Computed values

monoclinic hafnium(IV) oxide, substitutional sulfur on the oxygen site (SO), O site surrounded by 3 Hf atoms averaging 2.08 Å away, m_tot(q = +5) = 1 μB, m_tot(q = +4) = 0 μB / DD-r²SCAN (remark: it has rearranged away from the named sites; one charge is never the lowest (negative U); the same atoms are lower as another defect; an unsure charge correction; the host also self-traps holes; such values missed their lab check) / vertical photoionization energy (hole release from charge +5): 2.17 eV